Calculated properties

HfZrO4 [Pc], La on Hf's site next to interstitial H, polar orthorhombic phase, Hf and Zr in alternate (001) planes, charge -1, spin 1/2, about C1 symmetry, nucleus: Zr with 7 O at 2.03 to 2.30 Å, 3.53 Å from the atom with the most spin by r²SCAN on HSE06 geometries (remark: hardly checked against measurements for such a metal; this charge is never the stable one; the orbital term is left out, and may be large; the isotropic part lacks core polarization; in a test radical the isotropic part was over 25% off the all-electron value) → Zr-91 spin-dipolar hyperfine constant A_dip (A∥ = A_iso + 2A_dip) -0.66 MHz
monoclinic ZrO2 [P21/c], Nb on Zr's site next to interstitial H, charge +1, spin 1/2, about C1 symmetry, nucleus: Zr with 7 O at 2.05 to 2.28 Å, 3.43 Å from the atom with the most spin by HSE06 (remark: hardly checked against measurements for such a metal; the isotropic part lacks core polarization) → Zr-91 spin-dipolar hyperfine constant A_dip (A∥ = A_iso + 2A_dip) -0.37 MHz
wurtzite AlN [P63mc], (Zr_Al + Y_Al) complex, charge 0, spin 1/2, about Cs symmetry, nucleus: Zr with 5 N at 2.05 to 2.72 Å, part of the defect and with the most spin by PBEsol on HSE06 geometries (remark: hardly checked against measurements for such a metal; the orbital term is left out, and may be large; the isotropic part lacks core polarization) → Zr-91 spin-dipolar hyperfine constant A_dip (A∥ = A_iso + 2A_dip) 14.4 MHz